Calculations on SiClI$_{3}$ on the Ni/Si-terminated (111) surface of NiSi with rev-vdW-DF2 yield a nearest-neighbour I_ads–Si_surf distance of 3.08 Å, a r(Cl–Si) within the adsorbate of 2.05 Å and a longest silicon-iodine bond length in the adsorbate of 2.52 Å.